First-principles data

Q: What does r2SCAN give for Chevrel phase LuMo$_6$S$_8$?
A: The mean interband contribution to Im ε between 800 and 2500 nm is 2.8, the average C$_{abs}$/V of a small sphere in water (λ = 700–1350 nm) is 1.1 μm² per μm³ and the average C$_{abs}$/V of a small sphere in water (λ = 400–700 nm) is 8.1 μm² per μm³.

Task: estimate the r2SCAN result for Rh$_2$In$_9$ [P2$_1$/c].
Answer: mean interband contribution to Im ε between 800 and 2500 nm 55.0, average C$_{abs}$/V of a small sphere in water (λ = 700–1350 nm) 3.2 μm² per μm³ and average C$_{abs}$/V of a small sphere in water (λ = 400–700 nm) 10.4 μm² per μm³

Task: estimate the r2SCAN result for MoNiP$_2$ [P6$_3$/mmc].
Answer: mean interband contribution to Im ε between 800 and 2500 nm 25.6, average C$_{abs}$/V of a small sphere in water (λ = 700–1350 nm) 5.0 μm² per μm³ and average C$_{abs}$/V of a small sphere in water (λ = 400–700 nm) 10.7 μm² per μm³

Task: estimate the r2SCAN result for CaMg$_2$Rh [Cmcm].
Answer: mean interband contribution to Im ε between 800 and 2500 nm 35.9, average C$_{abs}$/V of a small sphere in water (λ = 700–1350 nm) 5.8 μm² per μm³ and average C$_{abs}$/V of a small sphere in water (λ = 400–700 nm) 23.1 μm² per μm³

Q: What does r2SCAN give for Zr$_2$AuH$_2$ [I4/mmm]?
A: The mean interband contribution to Im ε between 800 and 2500 nm is 19.9, the average C$_{abs}$/V of a small sphere in water (λ = 700–1350 nm) is 8.9 μm² per μm³ and the average C$_{abs}$/V of a small sphere in water (λ = 400–700 nm) is 19.1 μm² per μm³.

Task: estimate the r2SCAN result for Rb$_2$Zr$_5$Se$_6$S$_2$ [P$\bar{3}$m1].
Answer: mean interband contribution to Im ε between 800 and 2500 nm 11.5, average C$_{abs}$/V of a small sphere in water (λ = 700–1350 nm) 13.3 μm² per μm³ and average C$_{abs}$/V of a small sphere in water (λ = 400–700 nm) 24.6 μm² per μm³

Q: What does r2SCAN give for PtCdIn [F$\bar{4}$3m]?
A: The mean interband contribution to Im ε between 800 and 2500 nm is 27.1, the average C$_{abs}$/V of a small sphere in water (λ = 700–1350 nm) is 2.2 μm² per μm³ and the average C$_{abs}$/V of a small sphere in water (λ = 400–700 nm) is 29.8 μm² per μm³.

Task: estimate the r2SCAN result for Pt$_5$Ga$_3$ [Cmmm].
Answer: mean interband contribution to Im ε between 800 and 2500 nm 24.7, average C$_{abs}$/V of a small sphere in water (λ = 700–1350 nm) 5.3 μm² per μm³ and average C$_{abs}$/V of a small sphere in water (λ = 400–700 nm) 12.3 μm² per μm³

Q: What does r2SCAN give for LiIrGa [P6$_3$/mmc]?
A: The mean interband contribution to Im ε between 800 and 2500 nm is 22.4, the average C$_{abs}$/V of a small sphere in water (λ = 700–1350 nm) is 6.1 μm² per μm³ and the average C$_{abs}$/V of a small sphere in water (λ = 400–700 nm) is 21.9 μm² per μm³.

Q: What does r2SCAN give for Ti$_2$TaMo$_4$ [R$\bar{3}$m]?
A: The mean interband contribution to Im ε between 800 and 2500 nm is 52.5, the average C$_{abs}$/V of a small sphere in water (λ = 700–1350 nm) is 3.9 μm² per μm³ and the average C$_{abs}$/V of a small sphere in water (λ = 400–700 nm) is 11.0 μm² per μm³.

Task: estimate the r2SCAN result for TiIrSn [F-43m].
Answer: mean interband contribution to Im ε between 800 and 2500 nm 9.6, average C$_{abs}$/V of a small sphere in water (λ = 700–1350 nm) 2.9 μm² per μm³ and average C$_{abs}$/V of a small sphere in water (λ = 400–700 nm) 13.1 μm² per μm³

Task: estimate the r2SCAN result for SrPd$_2$Cd$_2$ [I4/mmm].
Answer: mean interband contribution to Im ε between 800 and 2500 nm 34.5, average C$_{abs}$/V of a small sphere in water (λ = 700–1350 nm) 4.9 μm² per μm³ and average C$_{abs}$/V of a small sphere in water (λ = 400–700 nm) 26.8 μm² per μm³

Q: What does r2SCAN give for Li$_2$RhSi [F$\bar{4}$3m]?
A: The mean interband contribution to Im ε between 800 and 2500 nm is 24.8, the average C$_{abs}$/V of a small sphere in water (λ = 700–1350 nm) is 3.0 μm² per μm³ and the average C$_{abs}$/V of a small sphere in water (λ = 400–700 nm) is 27.8 μm² per μm³.

Q: What does r2SCAN give for Th3Ru [I-42m]?
A: The mean interband contribution to Im ε between 800 and 2500 nm is 91.8, the average C$_{abs}$/V of a small sphere in water (λ = 700–1350 nm) is 2.3 μm² per μm³ and the average C$_{abs}$/V of a small sphere in water (λ = 400–700 nm) is 10.0 μm² per μm³.

Task: estimate the r2SCAN result for CaNiCd$_2$ [Cmcm].
Answer: mean interband contribution to Im ε between 800 and 2500 nm 35.2, average C$_{abs}$/V of a small sphere in water (λ = 700–1350 nm) 5.1 μm² per μm³ and average C$_{abs}$/V of a small sphere in water (λ = 400–700 nm) 22.2 μm² per μm³